First-principles data

| crystal | space group | system | theory | cell volume per atom [Å3/atom] |
|---|---|---|---|---|
| Co₆GeSi₂ | P-62m | - | PBE | 12 |
| InBN₂ | P3m1 | - | PBE | 11 |
| MnAsO₃ | R3m | - | SevenNet-l3i5 (machine-learned potential) | 13 |
| WFe | Cmmm | (001) in-plane biaxial strain of -1.2% | PBEsol | 13 |
| MnFePd₃Ni₃ | Pmmm | uniaxial strain ε = +0.8% along [010] | PBEsol | 13 |
| PdNi3GeSi | Pmma | at 1.5 GPa | PBE | 13 |
| TiSiC₂ | P6₃mc | - | PET-MAD-S 1.6 (machine-learned potential) | 12 |
| Ru₃Ir | Imm2 | - | PBEsol | 13 |